First-principles data

1. non-crystalline In–Ga–Zn oxide with [In]:[Ga]:[Zn] = 3:2:1, In atom (with a share of the trapped electrons; neighbours O at 2.20, 2.21, 2.30, 2.31 and 2.33 Å; nearest metal In at 2.85 Å; 4.74 Å from the defect) at interstitial H (charge -1; as a hydroxyl; nearest metals Zn at 2.6 Å, Ga at 2.6 Å, In at 2.8 Å, Ga at 2.9 Å and Zn at 3.3 Å): LAK ΔSCF on r2SCAN geometries (remark: not checked against measurements; a learned potential made the glass; metals trap two of the electrons, and in HSE06 such forms are almost never as stable as charge +1; includes a lasting rearrangement of the glass; without the cell's charged background, about 0.2 eV higher per unit of positive charge) In 3d chemical shift in binding energy, referenced to the average of all In sites in the defect-free film -0.42 eV
2. the aqueous cleavage of the Si-N bond of Si(NHSiH3)2F-NHSiH3 (a cluster model of silicon nitride) by water, 3 further explicit waters, in pure water, associative path: LC-ωPBE-D3(BJ)/SMD//B3LYP-D4 (remark: this method missed its lab check) free energy of the product complex with respect to the isolated reactants at 25 °C -21.1 kJ mol⁻¹
3. SiH2Cl on Si-terminated tetragonal MoSi2(112) with 19.4 preadsorbed Mo atoms per nm², 1.24 nm² cell: rev-vdW-DF2 (remark: this method missed its lab check on clean surfaces; an adsorbed state may be short-lived) formation energy (gas-phase references: SiH4, HCl, H2) -3.24 eV
4. neutral Ni atom interacting with a neutral Hg atom in vacuum, lowest electronic state found, relative to the separate atoms: scalar-relativistic Hartree-Fock (remark: not checked against measurements) interaction potential at an internuclear distance of 1.4 Å 35.78 eV, interaction potential at an internuclear distance of 1.5 Å 24.21 eV, interaction potential at an internuclear distance of 1.6 Å 16.62 eV, interaction potential at an internuclear distance of 1.8 Å 8.177 eV, interaction potential at an internuclear distance of 2 Å 4.105 eV, interaction potential at an internuclear distance of 2.2 Å 2.156 eV
5. ZrO2 (Pca2₁) doped with Sn at 18.8% of the cation sublattice, stress-free, one quasi-random Zr26Sn6O64 cell: r2SCAN+rVV10 (remark: not checked against measurements) a-axis lattice constant 5.304 angstrom, unit-cell edge b 5.045 angstrom, c-axis length 5.091 angstrom
6. gas-phase dissociative electron attachment e⁻ + Zn(OH)(Me-amd) → Zn(OH) + Me-amd⁻, Me-amd: N,N'-dimethylacetamidinato: ωB97M-V//ωB97X-D3(BJ) (remark: not checked against measurements) Eth (thermochemical, 0 K) 1.95 eV
7. Sc_W in free-standing monolayer 2H-WSe2: HSE (remark: such sites, shapes and spins missed their lab check) minimum Sc–Se distance for defect charge +1 2.60 angstrom, Bader charge on Sc (q = +1) 1.68 e, minimum Sc–Se distance for defect charge 0 2.62 angstrom, Bader charge on Sc (q = 0) 1.67 e, minimum Sc–Se distance for defect charge -1 2.61 angstrom, Bader charge on Sc (q = -1) 1.66 e
8. monoclinic zirconium(IV) oxide (P21/c), copper substituting for zirconium, charge -2, spin 1/2, about C1 symmetry, nucleus: Cu with 4 O at 1.91 to 2.10 Å, part of the defect and with the most spin: HSE (remark: not checked against measurements) ⁶³Cu quadrupole coupling constant CQ 72.4 MHz, EFG asymmetry parameter η 0.41
9. α-AlF3(01-12) with an added AlF3 monomer, reaction Al(CO)* + CO(g) → Al(CO)2* at the added Al atom (originally bonded to 5 F), 1.92 nm² cell: HSE06-D3(BJ)//r2SCAN+rVV10 (remark: not checked against measurements; a state may be metastable) energy of reaction for ligand uptake -0.04 eV
10. amorphous In-Ga oxide (In:Ga = 1:1), O atom (neighbours Ga at 1.85 Å (which has 5 O), In at 2.09 Å (5 O), In at 2.18 Å (6 O); 3.73 Å from the defect) at an O vacancy (charge +1; the missing O was bonded to 3 In; nearest metals In at 2.0 Å, In at 2.1 Å, In at 2.5 Å, Ga at 3.4 Å and In at 3.4 Å): HSE06 on r2SCAN geometries (remark: not checked against measurements; a learned potential made the glass; this form is never the stable one in HSE06) ¹⁷O isotropic hyperfine coupling constant -33.2 MHz, ¹⁷O hyperfine coupling Axx (smallest-magnitude principal value) -24.7 MHz, intermediate-magnitude principal value of the ¹⁷O hyperfine tensor -24.8 MHz, oxygen-17 principal hyperfine parameter A of largest magnitude -50.1 MHz
11. zinc blende Al0.67Sc0.33N with In on 12.5% of the cation sites, stress-free, one quasi-random Al26Sc16In6N48 cell: HSE06 on r2SCAN+rVV10 geometries (remark: not checked against measurements) valence-band-edge shift from the wurtzite phase, referenced to the anions -0.17 eV, conduction-band offset relative to the wurtzite phase, aligned at the anions -0.33 eV
12. a-In-Zn-O (cation ratio In:Zn = 1:2), O atom (neighbours Zn at 1.95 Å (which has 4 O), Zn at 1.96 Å (4 O), Zn at 2.06 Å (5 O), In at 2.08 Å (3 O); 4.86 Å from the defect) at an O vacancy holding one H (charge 0; as H on metal; the missing O was bonded to 3 Zn; nearest metals Zn at 1.6 Å, Zn at 1.7 Å, Zn at 2.8 Å, Zn at 3.1 Å and In at 3.2 Å): LAK on r2SCAN geometries (remark: not checked against measurements; a learned potential made the glass; this form is never the stable one in HSE06) ¹⁷O isotropic hyperfine coupling constant -36.9 MHz, ¹⁷O hyperfine coupling Axx (smallest-magnitude principal value) -24.0 MHz, intermediate-magnitude principal value of the ¹⁷O hyperfine tensor -24.3 MHz, oxygen-17 principal hyperfine parameter A of largest magnitude -62.5 MHz
13. bixbyite In2O3 (Ia-3), Ga on In's site, charge +1, spin 1/2, on the In site with 6 O at a mean 2.18 Å, about C1 symmetry, nucleus: O with 4 In at 2.12 to 2.32 Å, 2.69 Å from the atom with the most spin: r2SCAN on HSE06 geometries ¹⁷O quadrupolar coupling constant CQ -2.50 MHz, net spin within the atom's Voronoi cell 0.161 electrons
14. gold dialuminide (AuAl2) (Fm-3m), mode I cleavage on (110), fluorite-type structure, cut between atomic planes 2.12 Å apart, with Au and Al outermost on both sides: RPBE on rescaled r2SCAN geometries (remark: not checked against measurements) relaxed cleavage energy (sum over both faces, 1×1 cell) 2.03 J/m^2, rigid W_sep (both faces together, unrelaxed) 2.04 J/m^2, critical stress σc for rigid cleavage, estimated at the r²SCAN peak-stress opening 15.4 GPa
15. bare Co(0001) surface, butanal adsorbed, 0.84 nm² cell: RPBE//r2SCAN+rVV10 (remark: not checked against measurements) ΔE_ads for the molecularly adsorbed state (negative = stable) 0.10 eV
16. Al(NMe2)3 adsorbed on bare monoclinic HfO2(-111), coverage 0.76 per nm², intact: RPBE-D3//r2SCAN+rVV10 (remark: not checked against measurements; counts from the monomer, though the vapour can be largely dimers) adsorption energy (negative if bound) -3.59 eV